{"formula": "Tl2Ag2PaSe4", "sg": "C2/m", "xc": "r2SCAN+rVV10", "E_f [eV atom⁻¹]": -0.80}